Computed values

Q: What does the RPA on formation and cohesion (on r2SCAN's orbitals) give for BeB2O4 [I4cm]?
A: The formation energy by the RPA is -2.69 eV per atom and the cohesive energy by the RPA is 6.14 eV per atom.